Calculated properties

crystal, case, theory, remark, energy of the heaped or upright form less the flat-lying form [eV]
Sb_4 cluster adsorbed on a freestanding MoS2 monolayer with a top-side S vacancy concentration of 1/16, unreacted with the surface, HSE06+D3(BJ)//r2SCAN+rVV10, the same calculation in r2SCAN+rVV10 missed its lab check; the flat form isn't level, -2.95